HSE12 run on C5NbSi3W [No. 156], N_C defect (site 4 of 5), 1 in 20 finished: N(E) within ~0.4 eV of EF = 0.200 states/eV per atom
r²SCAN+SOC run on (101)-oriented Al3NbPd2 surface [No. 123], 14.1 Å film (remark: doubtful: it includes the strain energy of another functional's geometry) finished: surface energy σ = 1.89 J/m^2
PET-OMat-S (machine-learned potential) run on (11-20)-oriented C2InSSc4 surface [No. 187], 6.7 Å film finished: surface energy σ = 1.31 J/m^2
r²SCAN+rVV10 run on magnesium iodide [No. 166], 2D sheet, 2 layers finished: average electron effective mass = 0.40 m_e
r²SCAN+D3(BJ) run on S7SeTi2Zr2 [No. 8] finished: ρ = 3.785 g cm⁻³, mean NN distance = 2.467 Å, a = 11.62 Å, b-axis length = 7.120 Å, c-axis lattice parameter = 8.472 Å, interaxial angle β in the conventional cell = 133.3 degrees
B1WC run on ordered Ge0.5Si0.5O2 [No. 65], Br_O defect (next to 1 Ge and 2 Si), 1 in 16 (remark: doubtful: a hybrid seldom loses a moment, so this one has probably kept a false state from its start) finished: theoretical largest Eg near the Fermi energy = 2.533 eV, theoretical energy gap between occupied and unoccupied states = 0.000 eV, total spin magnetic moment of the cell = 0.000 μ_B, maximum local spin moment = 0.000 μ_B
GGA-PBEsol run on BeGeHgSe4 [No. 82], Sb_Ge defect, 1 in 5 (remark: doubtful) finished: total spin magnetic moment of the cell = 0.333 μ_B, maximum local spin moment = 0.037 μ_B
LDA run on Al4As3In2P3 [No. 156], Ge_P defect (site 3 of 3), 1 in 12 finished: theoretical largest Eg near the Fermi energy = 1.051 eV, theoretical energy gap between occupied and unoccupied states = 0.000 eV
GGA-PBEsol run on HfZrAsP [P-6m2], (11-20) surface, 3.7 Å film finished: surface energy σ = 1.50 J/m^2
GGA-PBEsol run on iron(II) molybdate [No. 216], vanadium atom occupying a Mo lattice site, 1 in 4 finished: N(E) within ~0.4 eV of EF = 0.364 states/eV per atom, near-EF spin polarization = -100 %, total spin magnetic moment of the cell = 17 μ_B, maximum local spin moment = 3.326 μ_B
r²SCAN run on lutetium phosphate [No. 125] finished: theoretical VBM–CBM gap = 5.02 eV; vs experiment: LuPO4 (I41/amd): band gap 8.27 eV (approximate value)
GGA-PBEsol run on SrMgHfPt2 [I-4m2] finished: stiffness matrix element C33 = 148.8 GPa, stiffness matrix element C44 = 25.01 GPa, Poisson's ratio νH in the Hill approximation = 0.363, speed of sound (longitudinal, polycrystalline) = 3.568 km/s, transverse elastic wave velocity in the polycrystal = 1.656 km/s, θD from the mean sound velocity = 198.1 K